DFT results

HfO2 (hafnia) (space group P4_2/nmc), (100) face, d_slab = 7.1 Å / GGA-PBEsol / surface energy 1.18 J/m²
Zn2Ca2S3Se(11-20) surface (space group P3m1), d_slab = 10.4 Å / r2SCAN meta-GGA / electron affinity 2.53 eV